Computed values

Calculations on a Ga atom (bonded to 4 O; 3.41 Å from the defect) at an O vacancy (charge +2; the missing O was bonded to 3 Ga; nearest metals Ga at 2.0 Å, Ga at 2.2 Å, Ga at 2.6 Å, Ga at 3.1 Å and Ga at 3.4 Å) in non-crystalline Ga2O3 with r²SCAN (remark: not checked against measurements; a learned potential made the glass; without the cell's charged background, about 0.2 eV higher per unit of positive charge; with the core hole its sign may differ) yield an initial-state Ga 1s binding-energy shift (relative to its element's mean in the defect-free film) of 0.54 eV and an initial-state Ga 1s binding-energy shift (relative to the same atom without the defect) of 0.33 eV.

With r²SCAN, we obtain for a Ga atom (bonded to 5 O; 3.61 Å from the defect) at an O vacancy (charge 0; the missing O was bonded to 3 Ga; nearest metals Ga at 1.5 Å, Ga at 1.6 Å, Ga at 2.6 Å, In at 3.1 Å and Ga at 3.4 Å) in amorphous In-Ga-O with In:Ga = 1:2 (remark: not checked against measurements; a learned potential made the glass; with the core hole its sign may differ) an initial-state Ga 1s binding-energy shift (relative to its element's mean in the defect-free film) of 0.13 eV and an initial-state Ga 1s binding-energy shift (relative to the same atom without the defect) of -0.13 eV.

Calculations on a Ga atom (bonded to 4 O; 3.90 Å from the defect) at interstitial H (charge -1; as a hydroxyl; nearest metals Zn at 2.2 Å, Zn at 2.3 Å, Ga at 2.4 Å, Ga at 2.5 Å and Zn at 2.6 Å) in amorphous Ga-Zn oxide (Ga:Zn = 1:1) with r²SCAN (remark: not checked against measurements; a learned potential made the glass; metals trap two of the electrons; includes a lasting rearrangement of the glass; without the cell's charged background, about 0.2 eV higher per unit of positive charge; with the core hole its sign may differ) yield an initial-state Ga 1s binding-energy shift (relative to its element's mean in the defect-free film) of 0.28 eV and an initial-state Ga 1s binding-energy shift (relative to the same atom without the defect) of -0.01 eV.